Q: What does revPBE give for the (001) facet of VO2(R) (7.0 Å slab)?
A: The E_vac − EF is 4.40 eV.
As measured, VO2 (P21/c) has a work function of 4.81 eV.